Calculated properties

## Sr16Cu7CoO28 (space group P1)
r²SCAN+U results
remark: the magnetic order is undecided
net magnetic moment μ: 0.0 Bohr magnetons per atom

## Pd₅Au₅In₂ (space group C2/m)
DFT-r2SCAN results
net magnetic moment μ: 0.0 Bohr magnetons per atom

## YMg₃Ga₂ (space group Immm)
DFT-r2SCAN results
net magnetic moment μ: 0.0 Bohr magnetons per atom

## LiIrSn₄ (space group I4/mcm)
DFT-r2SCAN results
net magnetic moment μ: 0.0 Bohr magnetons per atom

## Y₉Ga₅S₂₁ (space group P6₃)
DFT-r2SCAN results
net magnetic moment μ: 0.0 Bohr magnetons per atom

## Sc₈ZrN₆ (space group R-3)
DFT (LDA) results
net magnetic moment μ: 0.0 Bohr magnetons per atom

## Mg₉Ge₅ (space group P6₃/m)
DFT-r2SCAN results
net magnetic moment μ: 0.0 Bohr magnetons per atom

## Cu₂Mg₂₈GaAlO₃₂ (space group Cmmm)
r²SCANh results
net magnetic moment μ: 0.0 Bohr magnetons per atom

## hexagonal gadolinium oxysulfide
r²SCAN+rVV10 results
net magnetic moment μ: 0.0 Bohr magnetons per atom

## BaPbF6 (space group R-3m)
DFT-HSE06 results
net magnetic moment μ: 0.0 Bohr magnetons per atom

## HfZr (space group P4/mmm)
r²SCAN+rVV10 results
net magnetic moment μ: 0.0 Bohr magnetons per atom

## Ag2InBS4 (space group I-4)
DFT-r2SCAN results
net magnetic moment μ: 0.0 Bohr magnetons per atom

## NiSnO₃ (nickel stannate) (space group R-3)
r²SCAN+U results
net magnetic moment μ: 0.0 Bohr magnetons per atom

## Hf₃InN (space group Pm-3m)
DFT-r2SCAN results
net magnetic moment μ: 0.0 Bohr magnetons per atom

## Sc₆Ga₂O (space group P2₁/c)
DFT-r2SCAN results
remark: the magnetic order is undecided
net magnetic moment μ: 0.4 Bohr magnetons per atom

## SrLa8Sc7O24 (space group P-1)
DFT-HSE06 results
remark: the magnetic order is undecided
net magnetic moment μ: 0.0 Bohr magnetons per atom

## EuMn₂O₅ (space group Pbam)
DFT-r2SCAN results
remark: the magnetic order is undecided
net magnetic moment μ: 0.9 Bohr magnetons per atom

## LuIn7Al24P32 (space group P-43m)
r²SCANh results
net magnetic moment μ: 0.0 Bohr magnetons per atom

## La₂SnO₅ (space group Pnma)
DFT-HSE06 results
net magnetic moment μ: 0.0 Bohr magnetons per atom

## Ra2HoSbO6 (space group Fm-3m)
DFT-r2SCAN results
remark: 4f moments left out
net magnetic moment μ: 0.0 Bohr magnetons per atom

## CaIn₂Se₄ (space group R-3m)
r²SCAN+rVV10 results
net magnetic moment μ: 0.0 Bohr magnetons per atom

## NaTbO2 (space group I41/amd)
rev-vdW-DF2 results
remark: 4f moments left out
net magnetic moment μ: 0.0 Bohr magnetons per atom

## Lu₂Cu₂In (space group P4/mbm)
DFT-r2SCAN results
net magnetic moment μ: 0.0 Bohr magnetons per atom

## Fe8Ga (space group R-3)
DFT-r2SCAN results
net magnetic moment μ: 2.3 Bohr magnetons per atom